crystal; system; theory; remark; result
Si-Br bond cleavage in Si(SiH3)3-Br (cluster model of halogen-etched Si) by aqueous HF2⁻; 1 further explicit water, etchant at 1 mol/L, associative path; ωB97M-V/SMD//B3LYP-D4; "this method missed its lab check; the change with temperature is unreliable; rough, as its top isn't a saddle; with so few waters the barrier may be far off"; "Gibbs energy barrier at 80 °C (largest rise from the reactants or any minimum reached first) 38.1 kJ/mol; log10 of the Eyring rate per bond in s⁻¹ (80 °C, 1 mol/L of etchant) 7.2"
aqueous cleavage of the Si-O bond of the silicon oxynitride cluster model Si(NH2)2(OH)-OSiH3 by two HF; extra explicit H2O: 3, etchant: 1 mol/L, preassociated, mechanism: associative; ωB97M-V/SMD//B3LYP-D4; "this method missed its lab check; the change with temperature is unreliable; probably overstates the barrier, as another protonated group would leave first"; "Gibbs energy barrier at 80 °C (largest rise from the reactants or any minimum reached first, even off the path) 86.9 kJ/mol; log10 of the Eyring rate per bond in s⁻¹ (80 °C, 1 mol/L of preassociated etchant) 0.0"
the aqueous cleavage of the Si-O bond of Si(OSiH3)2(OH)-OH (a cluster model of SiO2) by OH⁻; 3 further explicit waters, etchant at 1 mol/L, associative path; ωB97M-V/SMD//B3LYP-D4; "this method missed its lab check; the change with temperature is unreliable"; "Gibbs energy barrier at 80 °C (largest rise from the reactants or any minimum reached first) 57.0 kJ/mol; log10 of the Eyring rate per bond in s⁻¹ (80 °C, 1 mol/L of etchant) 4.4"
aqueous-phase scission of the Si-O linkage by H2F3⁻ in the Si(CH3)(OH)2-OSi(OH)3 cluster representing an organosilicate low-κ dielectric; associative pathway, 3 additional explicit waters, etchant concentration 1 mol/L; ωB97M-V/SMD//B3LYP-D4; "this method missed its lab check; the change with temperature is unreliable"; "Gibbs energy barrier at 80 °C (largest rise from the reactants or any minimum reached first) 73.8 kJ/mol; log10 of the Eyring rate per bond in s⁻¹ (80 °C, 1 mol/L of etchant) 2.0"